DFT results

HSE06-D3(BJ)//r2SCAN+rVV10 gives the reaction O-H* + InMe2(dmp) → O-InMe(dmp)* + CH4 (first ligand exchange; dmp = 3-dimethylaminopropyl) on amorphous InGaZnO4 with 6.9 OH per nm² (1.16 nm² cell) (remark: not checked against measurements; one patch of a glass that a learned potential made) a net energy change from isolated reactants to isolated products of -2.03 eV, an energy of reaction with all products still adsorbed, relative to the isolated reactants of -2.34 eV and a desorption energy of the gas-phase product of 0.31 eV.
ωB97M-V//r2SCAN+rVV10 predicts that the ligand transfer F* + Ga(CH3)3 → CH3* + GaF(CH3)2, which hands CH3 to a top Si atom (originally bonded to 3 O and 1 F) on amorphous SiO2 with 4.1 F per nm² (1.45 nm² cell) (remark: not checked against measurements; one patch of a glass that a learned potential made; the surface is metastable, as it has a lower form) has a ΔE_ads before reaction (negative if bound) of -0.63 eV, an energy of reaction between the separated reactants and the separated products of 0.07 eV, an energy of the adsorbed products relative to the separated reactants, before desorption of -0.53 eV and a product desorption energy of 0.59 eV.
PBEsol + Landauer transport predicts that the Zn-doped Σ13 (431)[-111] symmetric tilt GB in fcc Cu (substituting for Cu, 1.02 solute atoms per nm²) (remark: the same calculation in r2SCAN missed its lab check on pure metals' clean boundaries; may not be converged) has an increase in resistance-area product over the clean boundary of -0.009 fΩ m², an area-normalized resistance of 0.132 fΩ m², a R̄ of 13.3 % and a conductance per area from the Landauer formula of 1.004 ×10¹⁵ S/m².
HSE06 hybrid DFT gives the N(O)-Ti(Zr) complex in monoclinic ZrO2 (charge +2, spin 1/2, on the O site with 3 Zr at a mean 2.09 Å, about C1 symmetry, nucleus: N with 1 O at 1.36 Å, 1 Ti at 2.02 Å and 1 Zr at 2.37 Å, part of the defect and with the most spin) an isotropic hyperfine parameter A_iso of ¹⁴N of 33.3 MHz, a ¹⁴N anisotropic hyperfine constant b (A∥ = a + 2b) of 40.2 MHz, an e²Qq/h (¹⁴N) of -5.70 MHz, an asymmetry of the EFG tensor of 0.62, a net spin within the atom's Voronoi cell of 0.788 electrons and a s-orbital spin population in the atom's PAW sphere of 0.022 electrons.
HSE06 hybrid DFT gives the Al(Hf)-Cu(i) complex in monoclinic HfO2 (space group P21/c, monoclinic) (charge -1, spin 1/2, about C1 symmetry, nucleus: O with 4 Hf at 2.08 to 2.29 Å, 2.47 Å from the atom with the most spin) (remark: this charge is never the stable one) a l = 1 component of the spin population in the atom's PAW sphere of 0.038 electrons.
r2SCAN meta-GGA gives P(Sb) in cubic ordered AlSb0.125As0.875 (space group F-43m, cubic) (an ordered alloy) a phosphorus Bader net charge at a total defect charge of 0 of -2.22 e.
ωB97M-V//ωB97X-D3(BJ) gives Cl atom elimination from Nb(CF3)Cl4 upon gas-phase electron capture to leave the Nb(CF3)Cl3⁻ anion (remark: not checked against measurements) a 0 K thermochemical threshold energy of -0.05 eV.
LAK on r2SCAN geometries gives Si3Ge (P-4m2) with a substitutional Ti concentration of 7.5×10²⁰/cm³ (6.25% of Ge lattice sites) (ordered alloy, periodic array of neutral dopants, at the undoped r2SCAN lattice, no spin-orbit coupling) (remark: not checked against measurements) a number of free carriers per dopant atom in the host bands of 0.00.
r2SCAN meta-GGA predicts that antipolar orthorhombic Pbca ZrO2 with a titanium cation fraction of 12.5% (clamped to the polar phase's (001) plane at -2% biaxial strain, in its own lowest orientation, one quasi-random Zr28Ti4O64 cell) (remark: not checked against measurements) has a total energy relative to the ferroelectric orthorhombic (Pca2_1) film of -9.2 meV per formula unit.
r2SCAN meta-GGA gives a free-standing 1.16 nm thick (100) film of Mo3Si (space group Pm-3n) (9 atomic layers, both faces Mo/Si-terminated) (remark: this method missed its lab check on elements' work functions) a Φ of 4.60 eV.
LAK on r2SCAN geometries gives an O atom (bonded to 4 Ga; to 3 Ga without the defect; 3.25 Å from the defect) at interstitial H (charge -1; as a hydroxyl; nearest metals Ga at 2.4 Å, Ga at 2.5 Å, Ga at 2.7 Å, Ga at 3.3 Å and Ga at 3.3 Å) in amorphous Ga2O3 (remark: such values missed their lab check; a learned potential made the glass; metals trap two of the electrons; includes a lasting rearrangement of the glass) a C_Q(¹⁷O) of 3.28 MHz.
rev-vdW-DF2 predicts that an ordered monolayer of the phosphonic acid C11H26NO3P (R-PO(OH)2 → RPO3H* + ½ H2, R = 11-aminoundecyl) on clean Al(111) (3.63 molecules per nm², 1 per cell) has a tail gauche bond count of 0 per cell, a ⟨N_bonds⟩ (molecule–surface) of 2 per molecule and a mean bond length between adsorbate O and surface Al of 1.94 Å.